{"compound": "CNC(CH3)NC* → CH3CNC* + CN* on Ru(0001)", "method": "RPBE//rev-vdW-DF2", "remark": "not checked against measurements", "surface reaction energy ΔE, each adsorbate in its own cell [eV]": 0.86}